Simulation summary

Formula & Case & Method & Remark & Result \\
\hline
bare W(110) surface & B atom (bonded to 4 H and B) of intact adsorbed B2H6, surface concentration Γ = 0.88 nm⁻² & PBEsol ΔSCF on r2SCAN+rVV10 geometries & not checked against measurements; partly dissociated, with a bond stretched by over 18%; at best metastable, as a reacted form is lower & B 1s CLS (reference: B bonded to 4 H and B in B$_{2}$H$_{6}$ gas, adsorbate-free surface WF added) -3.19 eV \\
OH-terminated α-cristobalite SiO$_{2}$(101) bearing 4.9 single Si–OH groups per square nanometer & Al atom (in C3H9AlNO; bonded to O and N, and to 2 O of the surface) of the adsorbed product of the step O-AlMe(OiPr)* + NH3 → O-Al(NH2)(OiPr)* + CH4 (earlier: AlMe2(OiPr) monomer binds at O-H and loses Me as CH4), surface concentration Γ = 0.61 nm⁻² & r2SCAN+rVV10 & the product may have lower forms & Al–O bond length 1.72 Å; Al–N bond length 1.83 Å; shortest Al(adsorbate)–O(surface) bond length 1.72 Å; longest Al–O bond length to the surface 1.94 Å; height above the topmost non-hydrogen atom of the adsorbate-free surface 0.7 Å \\
oxygen vacancy in amorphous Ga$_{2}$O$_{3}$ & mean over samples, Fermi level at the conduction band minimum, against ½O$_{2}$ & HSE06 (relaxed in HSE06) & a learned potential made the glass; not checked against measurements & E$_{form}$,min + E$_{mig}$ (long-range), charge +2 5.28 eV \\
(2×1)-reconstructed Si(100) surface with one H per dimer atom, of which 3.4 per nm² are then replaced with F & recoil ejection of SiF from the surface, 8.689 eV center-of-mass recoil of SiF along the outward normal, with its Si atom 1.51 Å below the highest atom and 3 Si-Si bonds to the substrate, cell area 1.18 nm², T = 0 K, one trajectory & r2SCAN molecular dynamics & - & restoring force on SiF at 101.8 fs 0.87 eV/Å; restoring force on SiF at 128.8 fs 0.49 eV/Å; restoring force on SiF at 160.3 fs 0.24 eV/Å \\
O vacancy with 2 added F atoms near the amorphous Al$_{2}$O$_{3}$/amorphous InGaZnO$_{4}$ interface & 2.4 angstroms inside the InGaZnO$_{4}$ (amorphous) from interface 1 & r2SCAN meta-GGA & one site in one model; a nearby site is lower; a lower state of another sort isn't counted; a lower structure may be missing; not checked against measurements & ΔE of the passivation reaction with F$_{2}$ molecules as reference, E$_{F}$ = midgap of a-InGaZnO$_{4}$ (ΔE < 0 exothermic) -6.65 eV; ΔE$_{rxn}$ for passivation from 2 HF releasing H$_{2}$ (exothermic negative), at mid-gap E$_{F}$ of amorphous InGaZnO$_{4}$ -1.02 eV \\
the reaction SiCl3N(C(CH3)(NCH(CH3)2))(CH(CH3)2)* → iPr-amd* + SiCl3* on Si-terminated CoSi2(111) & iPr-amd: N,N'-diisopropylacetamidinate & optB88-vdW//rev-vdW-DF2 & the same calculation in rev-vdW-DF2 missed its lab check; a lower, chelated state may have been missed; a lower path, on which other bonds change too, may exist & forward barrier E$_{a}$,fwd, referenced to the adsorbed reactant 2.21 eV \\
free-standing ZrO$_{2}$ slab (parent phase: monoclinic P21/c, orientation: (100), cation layers: 6) & both surfaces substituted, each with 1 × (3 O → 2 N) per 28 Å² & PBEsol on r2SCAN+rVV10 geometries & not checked against measurements & γ$_{surf}$ (mean of both faces, relative to the crystal and free NH3 and H2O at 0 K) 4.15 J m-2; relative energy (references: monoclinic P21/c bulk, free NH$_{3}$ and free H$_{2}$O, 0 K) 1196.5 meV per cation; ΔE$_{rxn}$ for the bare film reacting with NH$_{3}$ to release H$_{2}$O, per 3 O exchanged for 2 N (negative = exothermic) 4.419 eV; absolute electrostatic potential energy difference between the vacuum regions on either side of the slab 0.00 eV \\
GaAs(110), with one OH on each top Ga and one H on each top As & etch step *Ga + *OH + HF(g) + H2O(g) → *Ga-F + H2O(g) + H2O(g) (HF turning OH into H2O, with H2O as the proton's relay), 1.35 nm² surface cell & r2SCAN+rVV10 & not checked against measurements; a better way to the gas may need less; the surface is metastable, as it has a lower form & energy to desorb both gaseous products 1.54 eV \\
an O vacancy with added N near the interface of amorphous Al2O3 on amorphous InGaZn4O7 & 0.2 Å into the amorphous InGaZn4O7 from interface 2 & r2SCAN meta-GGA & one site in one model; a metastable level in HSE06; the glass itself may hold the carrier; includes a wider rearrangement of the stack; the same calculation in HSE06 missed its lab check & E$_{t}$ − E$_{v}$ (+3/+2), a-InGaZn$_{4}$O$_{7}$ 0.30 eV \\
Pca2_1 Hf$_{0.5}$Zr$_{0.5}$O$_{2}$ (110) slab in vacuum (8 cation layers) & polar axis along c, alternating Hf and Zr planes, 2 H$_{2}$O adsorbed per 37 Å² surface cell on each side & r2SCAN+rVV10 & not checked against measurements; sensitive to the arrangement of H & interplanar spacing of cation planes 1 and 2, indexed from the surface with the higher vacuum energy level 1.599 Å; interplanar spacing of cation planes 2 and 3, indexed from the surface with the higher vacuum energy level 2.038 Å; interplanar spacing of cation planes 3 and 4, indexed from the surface with the higher vacuum energy level 1.599 Å; interplanar spacing of cation planes 4 and 5, indexed from the surface with the higher vacuum energy level 2.047 Å; interplanar spacing of cation planes 5 and 6, indexed from the surface with the higher vacuum energy level 1.597 Å; interplanar spacing of cation planes 6 and 7, indexed from the surface with the higher vacuum energy level 2.043 Å \\
reaction Ta(CH3O)* → Ta* + CH3O* on N-terminated ε-TaN(10-11) & - & RPBE//rev-vdW-DF2 & this method puts whole depositions too far uphill & energy of reaction with all species adsorbed separately 0.98 eV \\
gas-phase dissociative electron attachment e⁻ + TaO(OMe)3 → TaO(OMe)2 + OCH3⁻ & - & PBE0-D3(BJ)//ωB97X-D3(BJ) & not checked against measurements & reaction threshold energy from thermochemistry at 0 K 3.42 eV \\